r2SCAN meta-GGA run on Ir3Si5 in P21/c finished: elastic stiffness constant C46 = -17.7 GPa
r²SCAN+rVV10 run on Ba2ScHfS6 in Fm-3m finished: unscreened Drude plasma energy = 2.26 eV, energy of the lowest-lying plasmon = 0.95 eV, transparency bandwidth above the plasmon resonance = 1.03 eV, percentage of solar radiation absorbed by an opaque slab = 75 %, visible transmittance T_vis at a film thickness of 10 nm = 71 %, avg. Im ε_inter for λ from 800 to 2500 nm = 0.56